DFT results

BiSb3P4S4 (space group P1, No. 1) | r2SCAN+D3(BJ) (remark: doubtful: the reference from which the result counts may be unsound) | energy of mixing from SbPS and BiPS in the P1 structure: 0.276 meV/atom